Q: What does r2SCAN give for La3Ni2Rh2Ge4 in Immm?
A: The mean interband ε2 from 800 to 2500 nm is 32.

Task: estimate the r2SCAN+rVV10 shifted to the HSE06 gap result for Bi2MnSe4 in C2/m.
Answer: refractive index at long wavelengths 3.70, electronic permittivity 13.7, refractive index at 589 nm 5.01, birefringence at long wavelengths 0.081, birefringence at 589 nm 0.569 and onset of direct absorption at 1 per μm 1.75 eV

Task: estimate the r2SCAN result for (NH4)2In2B2P4O16(OH)2 in P-1.
Answer: calculated band gap 5.1 eV

Task: estimate the r2SCAN+U result for BiCuCr2O8 in I-4m2.
Answer: energy of formation -1.4 eV/atom

Q: What does r2SCAN+rVV10 give for C2H2Cl2N2PbS2 in P2_12_12_1?
A: The shear modulus is 10.0 GPa, the Young's modulus is 25.7 GPa, the Poisson ratio is 0.28, the density is 3.53 g/cm³, the hydrostatic bulk modulus is 19.1 GPa and the universal anisotropy index is 0.29.

Task: estimate the r2SCAN result for MgPt3B in R-3m.
Answer: mean Bader basin volume (Mg) 6.0 Å³, mean Bader basin volume (Pt) 20.4 Å³ and mean Bader basin volume (B) 6.0 Å³

Task: estimate the r2SCAN result for TmWO4Br in P-1.
Answer: mean Bader charge (Tm) 2.26 e, mean Bader charge (W) 3.01 e, mean Bader charge (O) -1.14 e and mean Bader charge (Br) -0.71 e

Task: estimate the r2SCAN+rVV10 result for Ca2InBi3 in C2/c.
Answer: field gradient Vzz (Ca) -1.23 ×10²¹ V/m², field gradient's asymmetry (Ca) 0.54, quadrupole coupling size (Ca) 1.21 MHz, highest NQR line (Ca) 0.252 MHz, field gradient Vzz (In) 8.01 ×10²¹ V/m² and field gradient's asymmetry (In) 0.48

Task: estimate the r2SCAN result for La8IrZn2 in C2/m.
Answer: permittivity at 633 nm (ε1) -11 and permittivity at 633 nm (ε2) 25

Q: What does r2SCAN give for Sc2CoSb in P2_1/m?
A: The states at Fermi level with spin-orbit coupling is 0.05 per eV per atom.

Task: estimate the r2SCAN result for La2Au3Al4Sb in P-4m2.
Answer: states at the Fermi level per eV per atom of its element (La 5d) 0.61, states at the Fermi level per eV per atom of its element (La 4f) 0.10, states at the Fermi level per eV per atom of its element (Au 5d) 0.074, states at the Fermi level per eV per atom of its element (Al 3p) 0.27, states at the Fermi level per eV per atom of its element (Sb 5s) 0.059 and states at the Fermi level per eV per atom of its element (Sb 5p) 0.21

Q: What does r2SCAN give for PtAu8 in I4/mmm?
A: The colour CIELAB (L*) is 81, the colour CIELAB (a*) is 2, the colour CIELAB (b*) is 7 and the colour CIELAB (C*) is 8.

Task: estimate the r2SCAN result for La3ZnSn3 in C2/m.
Answer: mean Bader charge (La) 1.31 e, mean Bader charge (Zn) -0.30 e and mean Bader charge (Sn) -1.20 e

Task: estimate the r2SCAN result for YZn2Al3 in C2/m.
Answer: field gradient Vzz (Y) 1.75 ×10²¹ V/m² and field gradient's asymmetry (Y) 0.63

Task: estimate the r2SCAN result for Ca3AgZn8 in R3m.
Answer: states at the Fermi level 0.37 per eV per atom

Task: estimate the HSE06 result for Al8SbAs7 in F-43m.
Answer: calculated band gap 1.6 eV

Q: What does r2SCAN give for Ba8Ag2Si in Cm?
A: The nearest neighbours (Ba–Si) is 3.34 Å and the nearest neighbours (Ba–Ag) is 3.35 Å.

Task: estimate the r2SCAN+rVV10 shifted to the HSE06 gap result for C14H12N2S4 in P2_1/c.
Answer: refractive index at long wavelengths 1.89, electronic permittivity 3.59, refractive index at 589 nm 1.95, birefringence at long wavelengths 0.293, birefringence at 589 nm 0.345 and Abbe number 20

Task: estimate the r2SCAN+U result for NiMn(PO4)2 in R3.
Answer: mean Bader charge (Ni) 1.47 e, mean Bader charge (Mn) 2.14 e, mean Bader charge (P) 3.90 e and mean Bader charge (O) -1.43 e

Q: What does r2SCAN+rVV10 give for Cs2TeI4Br2 in I4/mmm?
A: The mean electron mass is 0.33 m_e.

Q: What does r2SCAN give for Pt9Zn2In in P4/mmm?
A: The colour CIELAB (L*) is 86, the colour CIELAB (a*) is -7, the colour CIELAB (b*) is 6 and the colour CIELAB (C*) is 9.

Q: What does r2SCAN give for Nb5Zn in P4/mmm?
A: The electrons per atom (filled shells, Nb 4d) is 4.3, the band centre from the Fermi level (filled shells, Nb 4d) is -1.71 eV, the electrons per atom (filled shells, Zn 3d) is 9.9 and the band centre from the Fermi level (filled shells, Zn 3d) is -7.14 eV.

Q: What does HSE06 give for LaTiSbO6 in P-31c?
A: The calculated least direct gap is 4.90 eV, the calculated band gap with spin-orbit coupling is 4.82 eV and the calculated least direct gap with spin-orbit coupling is 4.90 eV.

Task: estimate the r2SCAN result for Cs6Fe2O5 in Cm.
Answer: Curie Weiss temperature -355 K

Q: What does r2SCAN give for Rb4P2S6·6H2O in P2_1/c?
A: The energy of formation is -1.1 eV/atom.

Task: estimate the r2SCAN result for Sc6Ir5Pt in Cmmm.
Answer: nearest neighbours (Sc–Ir) 2.78 Å and nearest neighbours (Sc–Pt) 2.80 Å

Q: What does r2SCAN+rVV10 shifted to the HSE06 gap give for TaOBr2Cl in C2/m?
A: The refractive index at 589 nm (along b) is 2.19, the refractive index at 589 nm (at 18° from c) is 2.21 and the refractive index at 589 nm (at 13° from a) is 2.39.

Q: What does r2SCAN give for Rb3YAc2O6 in C2/m?
A: The mean Bader basin volume (Rb) is 25.4 Å³, the mean Bader basin volume (Y) is 13.2 Å³, the mean Bader basin volume (Ac) is 22.6 Å³ and the mean Bader basin volume (O) is 17.3 Å³.

Task: estimate the r2SCAN result for Y2Ga2Sn in Cmmm.
Answer: interband ε2 (3 eV) 16 and interband ε2 (5 eV) 8.3

Task: estimate the r2SCAN+rVV10 shifted to the HSE06 gap result for Sr5Sb2O2 in Ima2.
Answer: refractive index at long wavelengths 2.51, electronic permittivity 6.31, refractive index at 589 nm 3.14, birefringence at long wavelengths 0.033, birefringence at 589 nm 0.106 and onset of direct absorption at 1 per μm 2.04 eV

Task: estimate the r2SCAN+rVV10 result for Te4O9 in R-3.
Answer: shear modulus 29.9 GPa, Young's modulus 75.4 GPa, Poisson ratio 0.26, density 5.98 g/cm³, hydrostatic bulk modulus 44.4 GPa and universal anisotropy index 2.1
In the lab, it shows a density of 5.9 g/cm³ (single crystal).

Task: estimate the r2SCAN result for Pd7InSn2 in I4/mmm.
Answer: shear modulus 35.1 GPa, Young's modulus 97.2 GPa, Poisson ratio 0.38, density 10.2 g/cm³, hydrostatic bulk modulus 139 GPa and universal anisotropy index 1.2